Computed values

1. NaCd3 (Pm-3m): DFT-PBE ΔEf -0.07 eV per atom
2. LaNiAsN (P4/nmm): DFT (r2SCAN) ΔEf -1.02 eV per atom